Calculated properties

- Ge4 Se3 Te1 in R-3m, No. 166: HSE06 calculated band-gap energy 0.25 eV